DFT results

Formula & Space group & Case & Method & Remark & Formation energy [eV/atom] \\
\hline
SrHfTa2O8 & Cm & - & revPBE & doubtful: it includes the strain energy of another functional's geometry & -2.88 \\
Bi1 I2 Sb1 Se2 & Pmc2$_1$, no. 26 & sheet, 1 layer & PBE+D3(BJ) & - & -0.41 \\
Ga1 In1 Se2 & P-3m1, no. 164 & - & PBE+D3(BJ) & - & -0.49 \\
Ge3 Pb1 Si2 & Cm, no. 8 & - & r2SCAN & doubtful: it includes the strain energy of another functional's geometry & 0.19 \\
Al5 In1 N6 & Cm, no. 8 & - & PET-MAD-S 1.6 (machine-learned potential) & - & -1.35 \\
Ge1 Sb4 Sn1 Te8 & P2/m, no. 10 & - & PET-OMat-S (machine-learned potential) & - & -0.02 \\
S4 V1 W1 & C2/m, no. 12 & - & optB88-vdW & doubtful: it includes the strain energy of another functional's geometry & -1.09 \\
Ge1 O8 Sn1 Ti2 & Pmmm, no. 47 & - & PBEsol & - & -2.39 \\
YVO4 & I41/amd & - & PBEsol & - & -3.13 \\
SrSbSe3 & R-3 & - & rev-vdW-DF2 & doubtful: it includes the strain energy of another functional's geometry & -0.74 \\
Mo1 Se1 Te1 & Pm, no. 6 & - & r2SCAN+D3(BJ) & - & -0.46 \\
Sn2GeSi & R3m & - & PBE+D3 & - & 0.12 \\
HfSiN2O & Cm & - & PBEsol & doubtful: it includes the strain energy of another functional's geometry & -1.89 \\
BN & P-6m2 & sheet, 1 layer & PET-MAD-S 1.6 (machine-learned potential) & doubtful: it includes the strain energy of another functional's geometry & -1.40 \\
Ga1 In1 Mg1 O4 & R3m, no. 160 & - & r2SCAN & doubtful: it includes the strain energy of another functional's geometry & -2.25 \\
Mo2 Se1 Te3 & Pmn2$_1$, no. 31 & - & PET-MAD-S 1.6 (machine-learned potential) & doubtful: it includes the strain energy of another functional's geometry & -0.40 \\
Bi1 In1 Te3 & C2/m, no. 12 & - & PET-OMat-S+D3(BJ) (machine-learned potential) & - & -0.22 \\
Cd2 Ga1 In3 O8 & R-3m, no. 166 & - & PBE & - & -1.47 \\
Al5 Ga1 Sb6 & Pmm2, no. 25 & - & LAK & doubtful: it includes the strain energy of another functional's geometry & -0.24 \\
Ge1 Hf1 O8 Si1 Zr1 & I-4m2, no. 119 & - & SevenNet-l3i5+D3(BJ) (machine-learned potential) & - & -2.90 \\
Au2 Cs5 Ge8 Rb1 & Pm, no. 6 & - & MACE-MPA-0 (machine-learned potential) & - & -0.28 \\
Ti2CN & R-3m & - & r2SCAN & - & -1.54 \\
Br5 Cs2 I1 Pb2 & I4/mmm, no. 139 & - & r2SCAN & - & -1.54 \\
Hg2 Se5 Te1 Zn4 & P3m1, no. 156 & - & PBEsol & - & -0.43 \\
Au4 Cu1 In1 Ni6 & Pmm2, no. 25 & - & PBEsol & - & 0.13 \\
Al1 As2 In2 P1 & Cm, no. 8 & - & LAK & doubtful: it includes the strain energy of another functional's geometry & -0.47 \\
Al3 As4 Ga2 In5 Sb6 & Pm, no. 6 & - & PET-MAD-S 1.6 (machine-learned potential) & - & -0.30 \\
rhombohedral Sb2Se3 & R-3m & sheet, 1 layer & r2SCAN+D3(BJ) & - & -0.22 \\
Hg1 Se1 Te1 Zn1 & P3m1, no. 156 & - & r2SCAN & - & -0.39 \\
La2 O6 Sc1 Y1 & R3, no. 146 & - & r2SCAN & doubtful: it includes the strain energy of another functional's geometry & -3.82 \\
In4GaAs3Sb2 & Cm & - & MACE-MPA-0 (machine-learned potential) & - & -0.19 \\
Bi4 Nb3 Ta1 & C2, no. 5 & - & PBE & - & 0.34 \\